## TaRuN<sub>2</sub> (P6<sub>3</sub>/mmc), in the MoRuN<sub>2</sub> lattice
DFT-PBEsol results
calculated E<sub>g</sub>: 0.00 eV

## Ti<sub>2</sub>ZrNbSi<sub>4</sub> (Pm)
DFT-PBE results
calculated E<sub>g</sub>: 0.00 eV